| Crystal | Case | Method | Remark | Result |
|---|---|---|---|---|
| gaseous AuMe3(py) | py: pyridine | PBE0-D3(BJ) | - | molecular dipole 6.01 D; E_HOMO -5.96 eV; calculated frontier orbital energy gap 4.12 eV; zero point energy 526.8 kJ mol⁻¹; standard absolute molar entropy, 298 K 472 J/(mol K); strongest IR band position (harmonic) 3013 cm-1 |
| gaseous SiH | - | PBE0-D3(BJ) | - | molecular dipole 0.12 D; E_HOMO -5.53 eV; calculated frontier orbital energy gap 2.25 eV; zero point energy 12.1 kJ mol⁻¹; standard absolute molar entropy, 298 K 198 J/(mol K); strongest IR band position (harmonic) 2020 cm-1 |
| pair of neutral Co and W atoms in vacuum | lowest electronic state found, positive if the W end is positive | scalar-relativistic r2SCAN | - | dipole at 1.3 Å internuclear separation 0.68 D; dipole at 1.4 Å internuclear separation 0.83 D; dipole at 1.5 Å internuclear separation 0.99 D; dipole at 1.6 Å internuclear separation 1.11 D; dipole at 1.8 Å internuclear separation 1.07 D; dipole at 2 Å internuclear separation 0.77 D |
| gaseous SiOClBr | name: bromochlorooxosilicon | ωB97M-V without VV10//ωB97X-D3(BJ) | - | magnitude of the dipole moment 3.38 D |
| gaseous In(NHMe) | name: (methylamido)indium | ωB97M-V without VV10//ωB97X-D3(BJ) | - | magnitude of the dipole moment 0.28 D |
| pair of neutral Li and Ir atoms in vacuum | lowest electronic state found, positive if the Ir end is positive | scalar-relativistic r2SCAN | - | dipole at 0.125 Å internuclear separation 0.50 D; dipole at 0.15 Å internuclear separation 0.55 D; dipole at 0.2 Å internuclear separation 0.69 D; dipole at 0.25 Å internuclear separation 0.85 D; dipole at 0.3 Å internuclear separation 1.05 D; dipole at 0.35 Å internuclear separation 1.25 D |
| gaseous Zr(MeCp)(OMe)3 | - | PBE0-D3(BJ) | - | molecular dipole 1.44 D; E_HOMO -6.73 eV; calculated frontier orbital energy gap 6.50 eV; zero point energy 619.4 kJ mol⁻¹; standard absolute molar entropy, 298 K 578 J/(mol K); strongest IR band position (harmonic) 1207 cm-1 |
| gaseous LaBr2 | - | PBE0-D3(BJ) | - | molecular dipole 5.07 D; E_HOMO -4.41 eV; calculated frontier orbital energy gap 2.19 eV; zero point energy 2.9 kJ mol⁻¹; standard absolute molar entropy, 298 K 338 J/(mol K); strongest IR band position (harmonic) 232 cm-1 |
| gaseous CH3SiCl(CH3)SiH3 | - | ωB97X-D3(BJ) | - | permanent electric dipole moment (μ) 2.16 D |
| pair of neutral Zn and Nb atoms in vacuum | lowest electronic state found, positive if the Nb end is positive | scalar-relativistic r2SCAN | - | dipole at 0.3 Å internuclear separation -0.33 D; dipole at 0.35 Å internuclear separation -0.88 D; dipole at 0.4 Å internuclear separation -0.20 D; dipole at 0.45 Å internuclear separation 4.34 D; dipole at 0.5 Å internuclear separation 3.58 D; dipole at 0.6 Å internuclear separation 3.87 D |
| gaseous SnCl | - | ωB97X-D3(BJ) | - | permanent electric dipole moment (μ) 2.70 D |
| gaseous Sn(OSiMe3)4 | - | PBE0-D3(BJ) | - | molecular dipole 0.37 D; E_HOMO -7.92 eV; calculated frontier orbital energy gap 6.70 eV; zero point energy 1210.6 kJ mol⁻¹; standard absolute molar entropy, 298 K 944 J/(mol K); strongest IR band position (harmonic) 926 cm-1 |
| gaseous TaOCl3 | - | PBE0-D3(BJ) | - | molecular dipole 1.65 D; E_HOMO -9.75 eV; calculated frontier orbital energy gap 6.99 eV; zero point energy 18.3 kJ mol⁻¹; standard absolute molar entropy, 298 K 360 J/(mol K); strongest IR band position (harmonic) 419 cm-1 |
| gaseous SiF4(thf) | name: tetrafluoro(tetrahydrofuran)silicon | ωB97M-V without VV10//ωB97X-D3(BJ) | - | magnitude of the dipole moment 5.20 D |
| pair of neutral V and In atoms in vacuum | lowest electronic state found, positive if the In end is positive | scalar-relativistic r2SCAN | - | dipole at 0.25 Å internuclear separation -0.12 D; dipole at 0.3 Å internuclear separation 1.69 D; dipole at 0.35 Å internuclear separation 1.53 D; dipole at 0.4 Å internuclear separation 1.49 D; dipole at 0.45 Å internuclear separation 1.19 D; dipole at 0.5 Å internuclear separation 0.25 D |
| gaseous MoO2H2 | - | PBE0-D3(BJ) | - | molecular dipole 2.28 D; E_HOMO -9.55 eV; calculated frontier orbital energy gap 5.86 eV; zero point energy 52.9 kJ mol⁻¹; standard absolute molar entropy, 298 K 274 J/(mol K); strongest IR band position (harmonic) 1922 cm-1 |
| gaseous Ta(OMe)5 | - | PBE0-D3(BJ) | - | molecular dipole 0.89 D; E_HOMO -7.66 eV; calculated frontier orbital energy gap 7.36 eV; zero point energy 549.5 kJ mol⁻¹; standard absolute molar entropy, 298 K 581 J/(mol K); strongest IR band position (harmonic) 1147 cm-1 |
| pair of neutral Ge and Lu atoms in vacuum | lowest electronic state found, positive if the Lu end is positive | scalar-relativistic r2SCAN | - | dipole at 2.4 Å internuclear separation 2.54 D |
| gaseous AlH2(NHtBu) | - | PBE0-D3(BJ) | - | molecular dipole 1.35 D; E_HOMO -6.90 eV; calculated frontier orbital energy gap 6.15 eV; zero point energy 398.9 kJ mol⁻¹; standard absolute molar entropy, 298 K 370 J/(mol K); strongest IR band position (harmonic) 589 cm-1 |
| gaseous NsBu2 | name: di-sec-butylaminyl radical | ωB97M-V without VV10//ωB97X-D3(BJ) | - | magnitude of the dipole moment 1.33 D |
| pair of neutral Rb and Mo atoms in vacuum | lowest electronic state found, positive if the Mo end is positive | scalar-relativistic r2SCAN | the basis may hold a barely bound electron too tightly | dipole at 0.35 Å internuclear separation -2.08 D |
| gaseous VO | name: vanadium monoxide | ωB97M-V without VV10//ωB97X-D3(BJ) | - | magnitude of the dipole moment 3.73 D |
| gaseous WOBr4 | - | PBE0-D3(BJ) | - | μD 0.70 D; E_HOMO -8.02 eV; calculated HOMO-LUMO gap (E_LUMO − E_HOMO) 3.07 eV; zero-point vibration energy 18.1 kJ mol⁻¹; S⦵ at 298 K 426 J/(mol K) |
| gaseous YCp2(NiPr2) | - | PBE0-D3(BJ) | - | molecular dipole 0.36 D; E_HOMO -5.10 eV; calculated frontier orbital energy gap 4.24 eV; zero point energy 945.8 kJ mol⁻¹; standard absolute molar entropy, 298 K 606 J/(mol K); strongest IR band position (harmonic) 791 cm-1 |